| Formula | Symmetry | Case | Functional | Remark | Result |
|---|---|---|---|---|---|
| CaCoGa4 (001) surface | Pmma, #51 | 13.5 Å film | SG4 | - | work function 3.1 eV |
| ordered Hf0.5Zr0.5WC2 (010) surface | C2/m, #12 | 7.9 Å film | r2SCAN+SOC | - | density of states within about 0.2 eV of the Fermi level 0.410 states/eV per atom |
| RaPtBiO6 | P312, #149 | - | DFT-LDA | - | density of states within about 0.4 eV of the Fermi level 0.630 states/eV per atom |
| Pb2CdS3 (001) surface | Immm, #71 | 6.1 Å film | DFT-LDA | doubtful: it includes the strain energy of another functional's geometry | surface energy 0.7 J/m2 |
| BaAg2GeSe3S | Cm, #8 | - | revTPSS | - | calculated band gap 0.2 eV |
| BeZn4S5 (11-20) surface | R3m, #160 | 7.4 Å film | HISS | - | calculated band gap 4.4 eV |
| CeMnNi4 | F-43m | Y substituting for Ce, 1 in 4 | DFT (PBEsol) | - | density of states within about 0.4 eV of the Fermi level 0.963 states/eV per atom; spin polarisation near the Fermi level -33.62 %; net spin moment of the cell 19.96 μB; largest spin moment on one atom 3.804 μB |
| FePt5 (10-10) surface | P-62m, #189 | 8.2 Å film | DFT-LDA | doubtful: it includes the strain energy of another functional's geometry | surface energy 2.7 J/m2 |
| red lead (Pb3O4) | - | substitutional Bi impurity at the Pb site (6-fold site), 1 in 12 | DFT-LDA | doubtful: the moment doesn't fit the electron count, so bands are partly filled on this k-mesh | net spin moment of the cell 0.606 μB; largest spin moment on one atom 0.104 μB |
| Sc6NiZn5 | Cmmm | - | DFT (PBEsol) | - | density of states within about 0.4 eV of the Fermi level 0.805 states/eV per atom; shear modulus (Hill average) 45.24 GPa; Young's modulus (Hill average) 116.0 GPa; Poisson's ratio (Hill average) 0.282; longitudinal speed of sound in a polycrystal 5.360 km/s; transverse speed of sound in a polycrystal 2.954 km/s |
| H-type La2Si2O7 | - | - | r2SCAN meta-GGA | - | formation energy -3.5 eV/atom |
| Y2PdAuAl4 | Amm2, #38 | neutral vacant Y site (next to 10 Al, 2 Au, 3 Pd and 2 Y), 32-atom cell | MS-PBEl | - | density of states within about 0.4 eV of the Fermi level 0.382 states/eV per atom |
| VSnS2Se2 | P-3m1 | In substituting for Sn, 1 in 4 | rev-vdW-DF2 | - | density of states within about 0.4 eV of the Fermi level 0.512 states/eV per atom; spin polarisation near the Fermi level 46.66 %; net spin moment of the cell 3.655 μB; largest spin moment on one atom 1.078 μB |
| TaVO5 (100) surface | P4/n, #85 | 6.8 Å film | WC | - | calculated smallest direct gap 2.857 eV |
| ordered Mg0.5Cd0.5S0.75Se0.25 (010) surface | Cm, #8 | 6.2 Å film | sX-LDA | - | ionization potential 6.6 eV |
| Cu4Al | P-3m1, #164 | - | HSE12s | - | density of states within about 0.2 eV of the Fermi level 0.215 states/eV per atom |
| CdHg4SeTe4 | Imm2 | (010) surface, 9.1 Å film | HSE06 hybrid DFT | - | electron affinity 4.1 eV |
| LiYB4H16 | P-42m, #111 | neutral vacant H site (site 1 of 3), 44-atom cell | GW (G₀W₀@r2SCAN) | doubtful | calculated widest gap near the Fermi level 3.992 eV |
| SrNi3Si2 | P6_3/mmc, #194 | neutral vacant Ni site (7-fold site), 36-atom cell, from the pure elements | r2SCAN+rVV10 | - | formation energy 1.4 eV |
| CaRhAl5 | P4/mmm, #123 | substitutional Na impurity at the Ca site, 1 in 4 | r2SCAN+SOC | - | substitution energy 1.5 eV |
| L12 CrPt3 | Pm-3m | (311) surface, 3.5 Å film | HISS | doubtful: the result may have an error that comes from the set-up or the analysis | largest spin moment on one atom 3.734 μB |
| Ba2PdGe | R3m, #160 | - | DFT (PBEsol) | - | formation energy -0.6 eV/atom |
| ordered Mg0.5Cd0.5S0.5Se0.5 (100) surface | Pmn2_1, #31 | 10.4 Å film | r2SCAN+D3(BJ) | - | surface energy 0.6 J/m2 |
| W3Si4 (100) surface | I4/mmm, #139 | 6.3 Å film | r2SCAN meta-GGA | - | mean distance to the nearest neighbour 2.529 Å; distance between the film's outermost nuclei 4.867 Å; shortest distance between two atoms 2.479 Å |